Computed values

| Formula | Space group | Case | Theory | Remark | Result |
|---|---|---|---|---|---|
| MgCdTe2 | Pmc21, orthorhombic | terbium substitutional on cadmium | HSE | 4f levels left out | E(-1/+1) - E_VBM 2.28 eV; E_CBM - E(-1/+1) 0.14 eV |
| AgInGeTe4 | I-4, tetragonal | germanium monovacancy | r2SCAN+rVV10 with HSE06 band edges | further charges may be stable | E(-3/-2) - E_VBM 1.26 eV; E_CBM - E(-3/-2) 0.09 eV |
| 3R-molybdenum ditelluride | R3m, rhombohedral | tellurium monovacancy, Wyck. 3a, frac. coords. 0 0 0.25 | r2SCAN+rVV10 with HSE06 band edges | further charges may be stable | E(-1/0) - E_VBM 0.82 eV; E_CBM - E(-1/0) 0.43 eV |
| SrCa3Te4 | Cmmm, orthorhombic | nitrogen substitutional on tellurium, Wyckoff site 4i, x = 0, y = 0.25, z = 0 | HSE | further charges may be stable | E(-1/+1) - E_VBM 0.56 eV; E_CBM - E(-1/+1) 1.75 eV |
| Li4TaNb3O12 | R3, rhombohedral | tungsten substitutional on tantalum | DD-RSH-CAM | - | E(0/+1) - E_VBM 4.68 eV; E_CBM - E(0/+1) 1.56 eV; E(-1/0) - E_VBM 4.86 eV; E_CBM - E(-1/0) 1.39 eV; E(-2/-1) - E_VBM 5.26 eV; E_CBM - E(-2/-1) 0.98 eV |
| samarium oxyfluoride (SmOF) | R-3m, rhombohedral | interstitial hydrogen atom | DD-RSH-CAM | 4f levels left out | E(-1/+1) - E_VBM 5.01 eV; E_CBM - E(-1/+1) 2.98 eV |
| calcium metavanadate (CaV2O6) | C2/m, monoclinic | interstitial hydrogen atom | r2SCAN with HSE06 band edges | - | E(0/+1) - E_VBM 2.98 eV; E_CBM - E(0/+1) 1.53 eV |
| Mg4SnSe6 | Cc, monoclinic | selenium-on-tin antisite | HSE | - | E(0/+2) - E_VBM 1.26 eV; E_CBM - E(0/+2) 1.42 eV; E(-1/0) - E_VBM 1.91 eV; E_CBM - E(-1/0) 0.77 eV; E(-2/-1) - E_VBM 1.95 eV; E_CBM - E(-2/-1) 0.73 eV |
| BaCaGa4O8 | Imm2, orthorhombic | lithium substitutional on calcium | r2SCAN with HSE06 band edges | - | E(0/+1) - E_VBM 1.20 eV; E_CBM - E(0/+1) 3.73 eV; E(-1/0) - E_VBM 1.35 eV; E_CBM - E(-1/0) 3.58 eV |
| ZnAs2 | P21/c | Te on As's site, site 4e at 0.39 0.58 0.72 | r2SCAN with HSE06 band edges | - | E(0/+1) - E_VBM 0.56 eV; E_CBM - E(0/+1) 0.35 eV; E(-1/0) - E_VBM 0.78 eV; E_CBM - E(-1/0) 0.13 eV |
| rock-salt RbH | Fm-3m | interstitial Rb | HSE | - | E(0/+1) - E_VBM 3.77 eV; E_CBM - E(0/+1) 0.13 eV |
| Cu2CdSiSeS3 | Cm, monoclinic | nitrogen substitutional on selenium | HSE | further charges may be stable | E(-1/0) - E_VBM 0.50 eV; E_CBM - E(-1/0) 1.59 eV |
| W2O3(PO4)2 | Pnma, orthorhombic | oxygen monovacancy, 4c site (0.33, 0.25, 0.52) | DD-RSH-CAM | further charges may be stable | E(+1/+2) - E_VBM 4.34 eV; E_CBM - E(+1/+2) 1.39 eV |
| beryllium diphosphide (BeP2) | C2/c, monoclinic | beryllium monovacancy, on the 8f position with (x, y, z) = (0.08, 0.19, 0.08) | HSE | further charges may be stable | E(-1/0) - E_VBM 0.73 eV; E_CBM - E(-1/0) 0.82 eV; E(-2/-1) - E_VBM 1.33 eV; E_CBM - E(-2/-1) 0.22 eV |
| Mg5Se4S | Immm, orthorhombic | terbium substitutional on magnesium, Wyckoff site 4i, x = 0, y = 0, z = 0.41 | HSE | 4f levels left out | E(0/+1) - E_VBM 2.68 eV; E_CBM - E(0/+1) 0.01 eV |
| CsSi(P2O7)F | P21, monoclinic | barium substitutional on cesium | r2SCAN with HSE06 band edges | - | E(-1/+1) - E_VBM 5.15 eV; E_CBM - E(-1/+1) 2.12 eV; E(-3/-1) - E_VBM 5.91 eV; E_CBM - E(-3/-1) 1.36 eV |